Simulation summary

formula	space group	functional	result
LiBe$_{4}$P$_{3}$	R$\bar{3}$m	r2SCAN shifted to the HSE06 gap	calculated optical absorption onset relative to E$_{g}$ 1.30 eV; photon energy hν at the 10 per micron onset of direct absorption 2.88 eV; coefficient of direct absorption for 589 nm light 0.00 per μm; η$_{max}$ of an ideal 0.5 μm thick solar cell (direct transitions only) 3.5 %
CaAlB$_{14}$	Imma	r²SCAN	enthalpy of formation -0.2 eV atom⁻¹
MgPd$_{2}$ZnGa	P2$_{1}$/m	r²SCAN	magnitude of e²qQ/h at the Zn site 5.67 MHz; highest zero-field quadrupole resonance frequency of the Zn nuclei 1.69 MHz; principal EFG component V$_{zz}$ at the Ga site -3.91 ×10²¹ V/m²; quadrupole asymmetry parameter for gallium 0.22; magnitude of e²qQ/h at the Ga site 16.2 MHz; highest zero-field quadrupole resonance frequency of the Ga nuclei 8.16 MHz
Mg$_{4}$Pt$_{5}$In	P4/mmm	r²SCAN	elastic tensor component C$_{11}$ 232 GPa; elastic tensor component C$_{12}$ 79.6 GPa; elastic tensor component C$_{13}$ 119 GPa; elastic tensor component C$_{33}$ 176 GPa; elastic tensor component C$_{44}$ 80.3 GPa; elastic tensor component C$_{66}$ 62.0 GPa
SrNi2Te3O8Cl2	P21/c	r2SCAN+U+rVV10	enthalpy of formation -1.5 eV atom⁻¹
PdPtZn	I4mm	r²SCAN	interband ε$_{2}$ at 0.5 eV 36; interband ε$_{2}$ at 0.75 eV 24; interband ε$_{2}$ at 1 eV 19; interband ε$_{2}$ at 1.25 eV 19; interband ε$_{2}$ at 1.5 eV 18; interband ε$_{2}$ at 2 eV 15
Cs$_{2}$LiCr$_{3}$F$_{12}$	R$\bar{3}$m	r2SCAN+U	average volume per atom 15 Å^3/atom
Ba3Sr3In2Ga	P-62m	r²SCAN	DOS(E$_{F}$) 0.48 per eV per atom